Computed values

Ti2AmLiO6 in Pmc2_1 was studied in r²SCAN shifted to the HSE06 gap, where its direct-transition absorption onset at α = 1 × 10⁴ cm⁻¹ equals 3.26 eV, its calculated energy difference ΔE (absorption onset minus band gap) equals 0.06 eV, its direct-transition absorption onset at α = 10 × 10⁴ cm⁻¹ equals 3.33 eV, its direct optical absorption coefficient α at λ = 589 nm equals 0.00 per μm and its limiting efficiency of a 0.5-micrometre-thick solar cell based on the direct absorption spectrum equals 1.9 %. NiFrPS4 in I4/mcm was studied in r²SCAN+rVV10 shifted to the HSE06 gap, where its direct-transition absorption onset at α = 1 × 10⁴ cm⁻¹ equals 3.35 eV, its calculated energy difference ΔE (absorption onset minus band gap) equals 0.35 eV, its direct-transition absorption onset at α = 10 × 10⁴ cm⁻¹ equals 3.49 eV, its direct optical absorption coefficient α at λ = 589 nm equals 0.00 per μm and its limiting efficiency of a 0.5-micrometre-thick solar cell based on the direct absorption spectrum equals 1.9 %. Within r²SCAN+U shifted to the HSE06 gap, UCrLaO6 in P-31c is found to have a direct-transition absorption onset at α = 1 × 10⁴ cm⁻¹ of 3.43 eV, a calculated energy difference ΔE (absorption onset minus band gap) of 0.22 eV, a direct-transition absorption onset at α = 10 × 10⁴ cm⁻¹ of 4.05 eV, a direct optical absorption coefficient α at λ = 589 nm of 0.00 per μm and a limiting efficiency of a 0.5-micrometre-thick solar cell based on the direct absorption spectrum of 1.5 %. SnTi3O8 in P2 was studied in r²SCAN shifted to the HSE06 gap, where its direct-transition absorption onset at α = 1 × 10⁴ cm⁻¹ equals 4.29 eV, its calculated energy difference ΔE (absorption onset minus band gap) equals 0.27 eV, its direct-transition absorption onset at α = 10 × 10⁴ cm⁻¹ equals 4.38 eV, its direct optical absorption coefficient α at λ = 589 nm equals 0.00 per μm and its limiting efficiency of a 0.5-micrometre-thick solar cell based on the direct absorption spectrum equals 0.0 %. Within r²SCAN shifted to the HSE06 gap, KCaNb2O6F in Imma is found to have a direct-transition absorption onset at α = 1 × 10⁴ cm⁻¹ of 4.79 eV, a calculated energy difference ΔE (absorption onset minus band gap) of 0.38 eV, a direct-transition absorption onset at α = 10 × 10⁴ cm⁻¹ of 5.00 eV, a direct optical absorption coefficient α at λ = 589 nm of 0.00 per μm and a limiting efficiency of a 0.5-micrometre-thick solar cell based on the direct absorption spectrum of 0.0 %. Within r²SCAN shifted to the HSE06 gap, NaMg3H2As3O12 in C2/c is found to have a direct-transition absorption onset at α = 1 × 10⁴ cm⁻¹ of 5.87 eV, a calculated energy difference ΔE (absorption onset minus band gap) of 0.17 eV, a direct-transition absorption onset at α = 10 × 10⁴ cm⁻¹ of 6.78 eV, a direct optical absorption coefficient α at λ = 589 nm of 0.00 per μm and a limiting efficiency of a 0.5-micrometre-thick solar cell based on the direct absorption spectrum of 0.0 %. Within r²SCAN+rVV10 shifted to the HSE06 gap, C11H15Cl6NO3 in P2_1 is found to have a direct-transition absorption onset at α = 1 × 10⁴ cm⁻¹ of 6.04 eV, a calculated energy difference ΔE (absorption onset minus band gap) of 0.73 eV, a direct-transition absorption onset at α = 10 × 10⁴ cm⁻¹ of 6.56 eV, a direct optical absorption coefficient α at λ = 589 nm of 0.00 per μm and a limiting efficiency of a 0.5-micrometre-thick solar cell based on the direct absorption spectrum of 0.0 %. Within r²SCAN+rVV10 shifted to the HSE06 gap, cesium tetraiodogallate in I-4 is found to have a direct-transition absorption onset at α = 1 × 10⁴ cm⁻¹ of 3.96 eV, a calculated energy difference ΔE (absorption onset minus band gap) of 0.34 eV, a direct-transition absorption onset at α = 10 × 10⁴ cm⁻¹ of 4.03 eV, a direct optical absorption coefficient α at λ = 589 nm of 0.00 per μm and a limiting efficiency of a 0.5-micrometre-thick solar cell based on the direct absorption spectrum of 0.0 %. Within r²SCAN shifted to the HSE06 gap, yttrium zirconate in C2/m is found to have a direct-transition absorption onset at α = 1 × 10⁴ cm⁻¹ of 6.48 eV, a calculated energy difference ΔE (absorption onset minus band gap) of 0.50 eV, a direct-transition absorption onset at α = 10 × 10⁴ cm⁻¹ of 6.79 eV, a direct optical absorption coefficient α at λ = 589 nm of 0.00 per μm and a limiting efficiency of a 0.5-micrometre-thick solar cell based on the direct absorption spectrum of 0.0 %. NbUCsO6 in P2_1/c was studied in r²SCAN shifted to the HSE06 gap+SOC, where its direct-transition absorption onset at α = 1 × 10⁴ cm⁻¹ equals 3.86 eV, its calculated energy difference ΔE (absorption onset minus band gap) equals 0.10 eV, its direct-transition absorption onset at α = 10 × 10⁴ cm⁻¹ equals 4.60 eV, its direct optical absorption coefficient α at λ = 589 nm equals 0.00 per μm and its limiting efficiency of a 0.5-micrometre-thick solar cell based on the direct absorption spectrum equals 0.2 %. Within r²SCAN shifted to the HSE06 gap+SOC, PbN3Br in Pnma is found to have a direct-transition absorption onset at α = 1 × 10⁴ cm⁻¹ of 3.33 eV, a calculated energy difference ΔE (absorption onset minus band gap) of 0.35 eV, a direct-transition absorption onset at α = 10 × 10⁴ cm⁻¹ of 3.38 eV, a direct optical absorption coefficient α at λ = 589 nm of 0.00 per μm and a limiting efficiency of a 0.5-micrometre-thick solar cell based on the direct absorption spectrum of 1.9 %. NiMg30CuO32 in P4/mmm was studied in r²SCAN+U shifted to the HSE06 gap, where its direct-transition absorption onset at α = 1 × 10⁴ cm⁻¹ equals 4.90 eV, its calculated energy difference ΔE (absorption onset minus band gap) equals 2.02 eV, its direct-transition absorption onset at α = 10 × 10⁴ cm⁻¹ equals 6.22 eV, its direct optical absorption coefficient α at λ = 589 nm equals 0.00 per μm and its limiting efficiency of a 0.5-micrometre-thick solar cell based on the direct absorption spectrum equals 0.1 %. Within r²SCAN+rVV10 shifted to the HSE06 gap, MnMgSe2 in R3m is found to have a direct-transition absorption onset at α = 1 × 10⁴ cm⁻¹ of 3.28 eV, a calculated energy difference ΔE (absorption onset minus band gap) of 0.09 eV, a direct-transition absorption onset at α = 10 × 10⁴ cm⁻¹ of 3.71 eV, a direct optical absorption coefficient α at λ = 589 nm of 0.00 per μm and a limiting efficiency of a 0.5-micrometre-thick solar cell based on the direct absorption spectrum of 2.3 %. C11H8AgN3O3S in P-1 was studied in r²SCAN+rVV10 shifted to the HSE06 gap, where its direct-transition absorption onset at α = 1 × 10⁴ cm⁻¹ equals 4.01 eV, its calculated energy difference ΔE (absorption onset minus band gap) equals 0.21 eV, its direct-transition absorption onset at α = 10 × 10⁴ cm⁻¹ equals 4.97 eV, its direct optical absorption coefficient α at λ = 589 nm equals 0.00 per μm and its limiting efficiency of a 0.5-micrometre-thick solar cell based on the direct absorption spectrum equals 0.0 %. Within r²SCAN shifted to the HSE06 gap, Ti4Sr2O9F2 in C2/m is found to have a direct-transition absorption onset at α = 1 × 10⁴ cm⁻¹ of 4.47 eV, a calculated energy difference ΔE (absorption onset minus band gap) of 0.23 eV, a direct-transition absorption onset at α = 10 × 10⁴ cm⁻¹ of 4.99 eV, a direct optical absorption coefficient α at λ = 589 nm of 0.00 per μm and a limiting efficiency of a 0.5-micrometre-thick solar cell based on the direct absorption spectrum of 0.0 %. CsCr3O8 in Pnma was studied in r²SCAN+U shifted to the HSE06 gap, where its direct-transition absorption onset at α = 1 × 10⁴ cm⁻¹ equals 3.11 eV, its calculated energy difference ΔE (absorption onset minus band gap) equals 0.00 eV, its direct-transition absorption onset at α = 10 × 10⁴ cm⁻¹ equals 3.40 eV, its direct optical absorption coefficient α at λ = 589 nm equals 0.00 per μm and its limiting efficiency of a 0.5-micrometre-thick solar cell based on the direct absorption spectrum equals 3.4 %. Within r²SCAN shifted to the HSE06 gap, Sr2LiIO6 in C2/m is found to have a direct-transition absorption onset at α = 1 × 10⁴ cm⁻¹ of 5.45 eV, a calculated energy difference ΔE (absorption onset minus band gap) of 0.87 eV, a direct-transition absorption onset at α = 10 × 10⁴ cm⁻¹ of 5.76 eV, a direct optical absorption coefficient α at λ = 589 nm of 0.00 per μm and a limiting efficiency of a 0.5-micrometre-thick solar cell based on the direct absorption spectrum of 0.0 %. Within r²SCAN+rVV10 shifted to the HSE06 gap, C2H6O6S2Zn in Cc is found to have a direct-transition absorption onset at α = 1 × 10⁴ cm⁻¹ of 5.60 eV, a calculated energy difference ΔE (absorption onset minus band gap) of 0.14 eV, a direct-transition absorption onset at α = 10 × 10⁴ cm⁻¹ of 6.31 eV, a direct optical absorption coefficient α at λ = 589 nm of 0.00 per μm and a limiting efficiency of a 0.5-micrometre-thick solar cell based on the direct absorption spectrum of 0.0 %. Within r²SCAN shifted to the HSE06 gap, AlPmH6 in R-3m (remark: 4f levels left out) is found to have a direct-transition absorption onset at α = 1 × 10⁴ cm⁻¹ of 3.77 eV, a calculated energy difference ΔE (absorption onset minus band gap) of 0.74 eV, a direct-transition absorption onset at α = 10 × 10⁴ cm⁻¹ of 4.00 eV, a direct optical absorption coefficient α at λ = 589 nm of 0.00 per μm and a limiting efficiency of a 0.5-micrometre-thick solar cell based on the direct absorption spectrum of 0.3 %. SnCrNaF6 in P-31c was studied in r²SCAN+U shifted to the HSE06 gap, where its direct-transition absorption onset at α = 1 × 10⁴ cm⁻¹ equals 4.55 eV, its calculated energy difference ΔE (absorption onset minus band gap) equals 0.14 eV, its direct-transition absorption onset at α = 10 × 10⁴ cm⁻¹ equals 4.74 eV, its direct optical absorption coefficient α at λ = 589 nm equals 0.00 per μm and its limiting efficiency of a 0.5-micrometre-thick solar cell based on the direct absorption spectrum equals 0.0 %. Within r²SCAN shifted to the HSE06 gap, lammerite-beta (cupric arsenate) in P2_1/c is found to have a direct-transition absorption onset at α = 1 × 10⁴ cm⁻¹ of 3.72 eV, a calculated energy difference ΔE (absorption onset minus band gap) of 0.12 eV, a direct-transition absorption onset at α = 10 × 10⁴ cm⁻¹ of 4.00 eV, a direct optical absorption coefficient α at λ = 589 nm of 0.00 per μm and a limiting efficiency of a 0.5-micrometre-thick solar cell based on the direct absorption spectrum of 0.7 %. Within r²SCAN+U shifted to the HSE06 gap, TiNaK2F6 in Immm is found to have a direct-transition absorption onset at α = 1 × 10⁴ cm⁻¹ of 3.40 eV, a calculated energy difference ΔE (absorption onset minus band gap) of 0.16 eV, a direct-transition absorption onset at α = 10 × 10⁴ cm⁻¹ of 8.33 eV, a direct optical absorption coefficient α at λ = 589 nm of 0.00 per μm and a limiting efficiency of a 0.5-micrometre-thick solar cell based on the direct absorption spectrum of 0.2 %. Ca2P2S6 in R-3 was studied in r²SCAN+rVV10 shifted to the HSE06 gap, where its direct-transition absorption onset at α = 1 × 10⁴ cm⁻¹ equals 4.00 eV, its calculated energy difference ΔE (absorption onset minus band gap) equals 0.23 eV, its direct-transition absorption onset at α = 10 × 10⁴ cm⁻¹ equals 4.59 eV, its direct optical absorption coefficient α at λ = 589 nm equals 0.00 per μm and its limiting efficiency of a 0.5-micrometre-thick solar cell based on the direct absorption spectrum equals 0.1 %. Within r²SCAN+rVV10 shifted to the HSE06 gap, C16H22N4NiO10S2 in P-1 is found to have a direct-transition absorption onset at α = 1 × 10⁴ cm⁻¹ of 3.96 eV, a calculated energy difference ΔE (absorption onset minus band gap) of 0.26 eV, a direct-transition absorption onset at α = 10 × 10⁴ cm⁻¹ of 4.35 eV, a direct optical absorption coefficient α at λ = 589 nm of 0.00 per μm and a limiting efficiency of a 0.5-micrometre-thick solar cell based on the direct absorption spectrum of 0.2 %. Within r²SCAN shifted to the HSE06 gap, KPO3 in Pnma is found to have a direct-transition absorption onset at α = 1 × 10⁴ cm⁻¹ of 8.06 eV, a calculated energy difference ΔE (absorption onset minus band gap) of 1.26 eV, a direct-transition absorption onset at α = 10 × 10⁴ cm⁻¹ of 8.97 eV, a direct optical absorption coefficient α at λ = 589 nm of 0.00 per μm and a limiting efficiency of a 0.5-micrometre-thick solar cell based on the direct absorption spectrum of 0.0 %. C2H3N3OS in P-1 was studied in r²SCAN+rVV10 shifted to the HSE06 gap, where its direct-transition absorption onset at α = 1 × 10⁴ cm⁻¹ equals 4.50 eV, its calculated energy difference ΔE (absorption onset minus band gap) equals 0.05 eV, its direct-transition absorption onset at α = 10 × 10⁴ cm⁻¹ equals 4.87 eV, its direct optical absorption coefficient α at λ = 589 nm equals 0.00 per μm and its limiting efficiency of a 0.5-micrometre-thick solar cell based on the direct absorption spectrum equals 0.0 %. Cs2SnTe3O12 in R-3m was studied in r²SCAN shifted to the HSE06 gap, where its direct-transition absorption onset at α = 1 × 10⁴ cm⁻¹ equals 3.47 eV, its calculated energy difference ΔE (absorption onset minus band gap) equals 0.85 eV, its direct-transition absorption onset at α = 10 × 10⁴ cm⁻¹ equals 4.53 eV, its direct optical absorption coefficient α at λ = 589 nm equals 0.00 per μm and its limiting efficiency of a 0.5-micrometre-thick solar cell based on the direct absorption spectrum equals 1.2 %. Within r²SCAN shifted to the HSE06 gap, Sr2CmSbO6 in P2_1/c is found to have a direct-transition absorption onset at α = 1 × 10⁴ cm⁻¹ of 4.66 eV, a calculated energy difference ΔE (absorption onset minus band gap) of 0.37 eV, a direct-transition absorption onset at α = 10 × 10⁴ cm⁻¹ of 5.27 eV, a direct optical absorption coefficient α at λ = 589 nm of 0.00 per μm and a limiting efficiency of a 0.5-micrometre-thick solar cell based on the direct absorption spectrum of 0.0 %. ZnCN3H6I3 in P1 was studied in r²SCAN+rVV10 shifted to the HSE06 gap, where its direct-transition absorption onset at α = 1 × 10⁴ cm⁻¹ equals 4.00 eV, its calculated energy difference ΔE (absorption onset minus band gap) equals 0.32 eV, its direct-transition absorption onset at α = 10 × 10⁴ cm⁻¹ equals 5.04 eV, its direct optical absorption coefficient α at λ = 589 nm equals 0.00 per μm and its limiting efficiency of a 0.5-micrometre-thick solar cell based on the direct absorption spectrum equals 0.2 %. Within r²SCAN+rVV10 shifted to the HSE06 gap, TmGdH2Cl4 in P-6m2 (remark: 4f levels left out) is found to have a direct-transition absorption onset at α = 1 × 10⁴ cm⁻¹ of 5.61 eV, a calculated energy difference ΔE (absorption onset minus band gap) of 0.31 eV, a direct-transition absorption onset at α = 10 × 10⁴ cm⁻¹ of 6.15 eV, a direct optical absorption coefficient α at λ = 589 nm of 0.00 per μm and a limiting efficiency of a 0.5-micrometre-thick solar cell based on the direct absorption spectrum of 0.0 %. V2GdK2RbO8 in P-3m1 was studied in r²SCAN shifted to the HSE06 gap, where its direct-transition absorption onset at α = 1 × 10⁴ cm⁻¹ equals 5.06 eV, its calculated energy difference ΔE (absorption onset minus band gap) equals 0.12 eV, its direct-transition absorption onset at α = 10 × 10⁴ cm⁻¹ equals 5.33 eV, its direct optical absorption coefficient α at λ = 589 nm equals 0.00 per μm and its limiting efficiency of a 0.5-micrometre-thick solar cell based on the direct absorption spectrum equals 0.0 %. Within r²SCAN shifted to the HSE06 gap, MgGeP2O8 in C2/m is found to have a direct-transition absorption onset at α = 1 × 10⁴ cm⁻¹ of 6.23 eV, a calculated energy difference ΔE (absorption onset minus band gap) of 0.71 eV, a direct-transition absorption onset at α = 10 × 10⁴ cm⁻¹ of 7.25 eV, a direct optical absorption coefficient α at λ = 589 nm of 0.00 per μm and a limiting efficiency of a 0.5-micrometre-thick solar cell based on the direct absorption spectrum of 0.0 %.